Simulation summary

Within harmonic transition-state theory on r2SCAN+rVV10//rev-vdW-DF2, the conversion of surface-bound N₂H₄ to surface-bound NH₂NH and one H adatom on Ir(111) with acac preadsorbed at an areal density of 3.1 nm⁻² (1.61 nm² cell, acac: acetylacetonate) (remark: the same calculation in rev-vdW-DF2 missed its lab check on clean surfaces' barriers; the layer has a lower arrangement that the search missed; the barrier may be too high, as the path starts above the reactants' lowest state; the search may have missed a lower arrangement of the layer; any barrier to entering the layer is left out) is found to have a decadic logarithm of the reactive sticking coefficient at 300 °C in the absence of blocking by the layer of 0.0.